First-principles data

crystal	case	method	remark	log₁₀ of the reaction probability per gas-surface collision at 300 °C, without blocking by the layer
BH3* → BH2* + H* on Mo(110) already carrying 10.7 × 10¹⁴ F adatoms/cm²	slab cell with a surface area of 1.12 nm²	harmonic transition-state theory on optB88-vdW//rev-vdW-DF2	the same calculation in rev-vdW-DF2 missed its lab check on clean surfaces' barriers; the layer has a lower arrangement that the search missed; the layer rearranges into a higher form than its reference, and a lower one may exist; any barrier to entering the layer is left out	0.0
the reaction Ru(PhEt)(chd)* → Ru(cyclo[C(CHCH3)CHCHCHCHCH])(chd)* + H* on Ru(0001) precovered with 7.5 NH per nm²	1.59 nm² cell, PhEt: ethylbenzene, chd: 1,3-cyclohexadiene	harmonic transition-state theory on optB88-vdW//rev-vdW-DF2	the same calculation in rev-vdW-DF2 missed its lab check on clean surfaces' barriers; any barrier to entering the layer is left out; may be too fast, as any rise to the separated fragments isn't counted	-1.9